Computed values

compound & symmetry & theory & remark & E$_{form}$ [eV per atom] \\
\hline
P$_{2}$Se & P2$_{1}$/m, #11 & rSCAN & doubtful: it includes the strain energy of another functional's geometry & 0.0 \\